Crystal & Space group & Theory & Total magnetic moment per atom [μB/atom] \\
\hline
SrRhH7 & R3m & LDA & 0.00 \\
Cu1 Ge1 Mn1 & No. 216 & r2SCAN & 1.33 \\
half-Heusler LiMgN & - & r2SCAN & 0.00 \\
Al4 Ni1 Pd3 & No. 229 & PBE & 0.00 \\
Cs2LiThBr6 & R-3m & r2SCAN+rVV10 & 0.00 \\
FeAl2I8 & C2/m & r2SCAN+U+rVV10 & 0.00 \\
Pd3 Sb4 Th3 & No. 220 & r2SCAN & 0.00 \\
Cl6 Fe1 Mn2 & No. 12 & r2SCAN+U+rVV10 & 0.00 \\
B3 N7 Si3 & No. 146 & r2SCAN & 0.00 \\
Gd2 O6 W1 & No. 13 & r2SCAN & 0.00 \\
In1 Rb1 Se1 Te1 & No. 44 & r2SCAN+rVV10 & 0.00 \\
C2 Mg2 N13 Na3 & No. 12 & r2SCAN+rVV10 & 0.00 \\
Hg1 Li2 Th1 & No. 225 & r2SCAN & 0.00 \\
Br4 Li2 Mg1 & No. 65 & r2SCAN+rVV10 & 0.00 \\
SrCu3O4 & Cmmm & r2SCAN & 0.00 \\
KSbO3 & I213 & r2SCAN & 0.00 \\
Ca1 O4 Tl2 & No. 63 & r2SCAN & 0.00 \\
Na1 O4 Ti2 & No. 63 & r2SCAN & 0.00 \\
Ba3 Nb2 O9 Ra1 & No. 143 & PBEsol & 0.00 \\
FePO4 & I-43d & r2SCAN+U & 0.00 \\
Ga3 Hf4 Ti1 & No. 140 & PBE & 0.00 \\
Cu2 O4 W1 & No. 42 & HSE06 & 0.00 \\
TiF4 & I4/mmm & r2SCAN+U & 0.00 \\
Ni3 O6 Sr1 & No. 12 & r2SCAN+U & 0.00 \\